DFT results

| compound | case | functional | remark | Bader charge on W in the ground state [e] | Bader charge of W with the core hole (hole charge included) [e] |
|---|---|---|---|---|---|
| bare W(110) slab | surface W atom (bonded to 10 W, and to Hf of the adsorbate; 0.2 Å below the adsorbate-free surface's top heavy atom) beside intact adsorbed HfBr4, coverage 0.88 per nm² | r2SCAN on r2SCAN+rVV10 geometries | at best metastable, as a reacted form is lower | -0.38 | -0.99 |